Calculated properties

- zinc-blende SiGe (F-43m), B on Ge's site next to interstitial O, an ordered alloy, charge -1, Cs symmetry: HSE06 at r2SCAN's lattice defect bond length d_B-O from a single-k-point calculation in the 64-site supercell 1.400 angstrom